DFT results

Q: What does HSE06 hybrid DFT give for Mg2CoPtSb2 (space group No. 115)?
A: The calculated VBM–CBM gap is 0.0 eV.

Q: What does PBEsol+SOC give for Hf2CS (space group No. 166) (on the lattice of Hf2CSe)?
A: The DOS within ~0.2 eV of EF is 0.337 states/eV per atom and the mean Fermi speed is 3.602 10⁵ m/s.

Task: estimate the DFT-LDA result for Zn3PI3 (space group No. 6) (-1.2% uniaxial strain along [100]).
Answer: calculated minimum direct band gap 1.767 eV

Task: estimate the HSE06 hybrid DFT result for A15 Ta3Sb.
Answer: DOS within ~0.2 eV of EF 0.261 states/eV per atom

Q: What does TM give for chalcopyrite CuGaSe2 (+2.25% biaxial strain in the (110) plane)?
A: The calculated minimum direct band gap is 0.293 eV.
In experiments on unstrained CuGaSe2 (chalcopyrite, I-42d), the band gap is 1.67 eV.

Task: estimate the MACE-MPA-0 (machine-learned potential) result for InGaB3N5 (space group No. 8).
Answer: B0 240 GPa

Q: What does PBEsol+DMFT give for Sc5Co4Ni (space group No. 123)?
A: The highest long-lived on-site d-electron moment in the paramagnetic (PM) phase is 0.322 μB, the largest instantaneous d-shell moment m_inst is 1.439 μB and the quasiparticle mass enhancement is 1.529.

Task: estimate the r2SCAN meta-GGA result for TaSi2 (space group No. 63) (remark: without LO-TO splitting).
Answer: maximum zone-center phonon frequency (no LO-TO splitting) 449 cm⁻¹